First-principles data

Formula	Case	Method	Remark	²H quadrupole coupling constant C_Q [MHz]	Asymmetry parameter of the nuclear quadrupole interaction
reduced-density amorphous InGaZnO4 (ρ = 5.24 g cm⁻³)	H atom (of a hydroxyl; nearest O at 0.963 and 2.64 Å; its O has Zn at 1.95 Å (which has 4 O), In at 2.19 Å (6 O)) at interstitial H (charge -1; as a hydroxyl; nearest metals Zn at 2.5 Å, Ga at 2.7 Å, In at 2.9 Å, Ga at 3.3 Å and Ga at 3.6 Å)	r²SCAN	such values missed their lab check, which had only other elements; a learned potential made the glass; metals trap two of the electrons, and in HSE06 such forms are almost never as stable as charge +1; includes a lasting rearrangement of the glass	0.313	0.07